Computed values

compound  symmetry  functional  n(Nb 4d) per atom summed over filled states  barycentre of the filled part of the Nb 4d band referenced to the Fermi energy [eV]  n(Mo 4d) per atom summed over filled states  barycentre of the filled part of the Mo 4d band referenced to the Fermi energy [eV]  n(B 2p) per atom summed over filled states  barycentre of the filled part of the B 2p band referenced to the Fermi energy [eV]
NbMo3B4  Amm2  r²SCAN  4.1  -3.70  5.1  -3.63  2.4  -5.19